{"formula": "C2H13B11KNO", "sg": "C2/m", "xc": "r2SCAN+rVV10", "mean atoms-in-molecules (AIM) basin volume for K [Å³]": 21.0, "mean atoms-in-molecules (AIM) basin volume for B [Å³]": 6.2, "mean atoms-in-molecules (AIM) basin volume for C [Å³]": 7.9, "mean atoms-in-molecules (AIM) basin volume for O [Å³]": 17.2, "mean atoms-in-molecules (AIM) basin volume for N [Å³]": 14.5, "mean atoms-in-molecules (AIM) basin volume for H [Å³]": 10.2}
{"formula": "Rb2InI3", "sg": "C2/m", "xc": "r2SCAN+rVV10", "mean atoms-in-molecules (AIM) basin volume for Rb [Å³]": 30.4, "mean atoms-in-molecules (AIM) basin volume for In [Å³]": 34.1, "mean atoms-in-molecules (AIM) basin volume for I [Å³]": 59.9}
{"formula": "Ba2ZnAl4Ge3", "sg": "P-4m2", "xc": "r²SCAN", "mean atoms-in-molecules (AIM) basin volume for Ba [Å³]": 26.1, "mean atoms-in-molecules (AIM) basin volume for Zn [Å³]": 22.8, "mean atoms-in-molecules (AIM) basin volume for Al [Å³]": 14.1, "mean atoms-in-molecules (AIM) basin volume for Ge [Å³]": 31.9}
{"formula": "CoPt9Cu2", "sg": "P4/mmm", "xc": "r²SCAN", "mean atoms-in-molecules (AIM) basin volume for Co [Å³]": 9.6, "mean atoms-in-molecules (AIM) basin volume for Pt [Å³]": 16.0, "mean atoms-in-molecules (AIM) basin volume for Cu [Å³]": 9.9}
{"formula": "Ni6Cu2Al", "sg": "P42/mnm", "xc": "r²SCAN", "mean atoms-in-molecules (AIM) basin volume for Ni [Å³]": 11.6, "mean atoms-in-molecules (AIM) basin volume for Cu [Å³]": 11.4, "mean atoms-in-molecules (AIM) basin volume for Al [Å³]": 5.2}
{"formula": "LaPd6Al", "sg": "P4/mmm", "xc": "r²SCAN", "mean atoms-in-molecules (AIM) basin volume for La [Å³]": 18.0, "mean atoms-in-molecules (AIM) basin volume for Pd [Å³]": 17.8, "mean atoms-in-molecules (AIM) basin volume for Al [Å³]": 7.7}
{"formula": "Ca4CuP3", "sg": "P63/mmc", "xc": "r²SCAN", "mean atoms-in-molecules (AIM) basin volume for Ca [Å³]": 14.6, "mean atoms-in-molecules (AIM) basin volume for Cu [Å³]": 17.5, "mean atoms-in-molecules (AIM) basin volume for P [Å³]": 37.0}
{"formula": "Sr3Pt2Ga4", "sg": "C2/m", "xc": "r²SCAN", "mean atoms-in-molecules (AIM) basin volume for Sr [Å³]": 19.6, "mean atoms-in-molecules (AIM) basin volume for Pt [Å³]": 32.7, "mean atoms-in-molecules (AIM) basin volume for Ga [Å³]": 24.3}